Calculated properties

With r2SCAN, we obtain for orthorhombic Cu2La2Si3 in Cmcm a mean imaginary part of the interband dielectric function from 800 to 2500 nm of 25.

Calculations on rhombohedral AsCuS in R-3m with r2SCAN+rVV10 yield a mean imaginary part of the interband dielectric function from 800 to 2500 nm of 17.

With r2SCAN, we obtain for orthorhombic FeNbP in Pnma a mean imaginary part of the interband dielectric function from 800 to 2500 nm of 35.

Calculations on tetragonal In2PdRu in P4/mmm with r2SCAN yield a mean imaginary part of the interband dielectric function from 800 to 2500 nm of 17.

With r2SCAN, we obtain for hexagonal AuCu6Pd in P-6m2 a mean imaginary part of the interband dielectric function from 800 to 2500 nm of 32.

Calculations on NbRh3 in P63/mmc with r2SCAN yield a mean imaginary part of the interband dielectric function from 800 to 2500 nm of 33.

With r2SCAN, we obtain for orthorhombic Au6BaCa2 in Immm a mean imaginary part of the interband dielectric function from 800 to 2500 nm of 18.

With r2SCAN, we obtain for orthorhombic AlCuGaV in Pmmm a mean imaginary part of the interband dielectric function from 800 to 2500 nm of 15.

With r2SCAN, we obtain for Ag8As in I4/mmm a mean imaginary part of the interband dielectric function from 800 to 2500 nm of 55.

Calculations on orthorhombic AsGeNi in Pmn21 with r2SCAN yield a mean imaginary part of the interband dielectric function from 800 to 2500 nm of 21.

Calculations on monoclinic KTa2Te4 in C2/m with r2SCAN+rVV10 yield a mean imaginary part of the interband dielectric function from 800 to 2500 nm of 10.

With r2SCAN, we obtain for orthorhombic AlLa2Ni2 in Immm a mean imaginary part of the interband dielectric function from 800 to 2500 nm of 42.

With r2SCAN, we obtain for orthorhombic InRh4Ti3 in Pmma a mean imaginary part of the interband dielectric function from 800 to 2500 nm of 36.

Calculations on TaRhAl2 in P4/mmm with r2SCAN yield a mean imaginary part of the interband dielectric function from 800 to 2500 nm of 32.

Calculations on monoclinic TaTe4Ti in C2/m with r2SCAN+rVV10 yield a mean imaginary part of the interband dielectric function from 800 to 2500 nm of 17.

Calculations on Ca2Pd6P in R-3m with r2SCAN yield a mean imaginary part of the interband dielectric function from 800 to 2500 nm of 33.

With r2SCAN, we obtain for monoclinic CuMg2Si2 in C2/m a mean imaginary part of the interband dielectric function from 800 to 2500 nm of 15.

Calculations on orthorhombic AgGa2Sc in Cmcm with r2SCAN yield a mean imaginary part of the interband dielectric function from 800 to 2500 nm of 31.

With r2SCAN, we obtain for tetragonal BiPd2Zr in P4/mmm a mean imaginary part of the interband dielectric function from 800 to 2500 nm of 22.

Calculations on hexagonal AlAsC2Nb4 in P-6m2 with r2SCAN yield a mean imaginary part of the interband dielectric function from 800 to 2500 nm of 32.

Calculations on tetragonal BiPd5Se2 in I4/mmm with r2SCAN+rVV10 yield a mean imaginary part of the interband dielectric function from 800 to 2500 nm of 18.

Calculations on VW2Mo5 in I4/mmm with r2SCAN yield a mean imaginary part of the interband dielectric function from 800 to 2500 nm of 27.

With r2SCAN, we obtain for α-B2CU a mean imaginary part of the interband dielectric function from 800 to 2500 nm of 30.

Calculations on orthorhombic OPtSc4Sn in Cmcm with r2SCAN yield a mean imaginary part of the interband dielectric function from 800 to 2500 nm of 26.

Calculations on orthorhombic Au2Pd3Sc in Cmmm with r2SCAN yield a mean imaginary part of the interband dielectric function from 800 to 2500 nm of 22.

With r2SCAN, we obtain for monoclinic Ba3In2Si4 in C2/m a mean imaginary part of the interband dielectric function from 800 to 2500 nm of 14.

Calculations on D024 HfPd3 with r2SCAN yield a mean imaginary part of the interband dielectric function from 800 to 2500 nm of 12.

With r2SCAN+rVV10, we obtain for orthorhombic SbZn in Imm2 a mean imaginary part of the interband dielectric function from 800 to 2500 nm of 8.4.

Calculations on trigonal ordered Hf0.5Ti1.5CS in P3m1 with r2SCAN yield a mean imaginary part of the interband dielectric function from 800 to 2500 nm of 36.

With r2SCAN+rVV10, we obtain for monoclinic Se4Sn3 in C2/m a mean imaginary part of the interband dielectric function from 800 to 2500 nm of 13.

With r2SCAN, we obtain for tetragonal Ga2OSc4 in I4/mmm a mean imaginary part of the interband dielectric function from 800 to 2500 nm of 32.

With r2SCAN, we obtain for orthorhombic BPdPt2 in Imma a mean imaginary part of the interband dielectric function from 800 to 2500 nm of 36.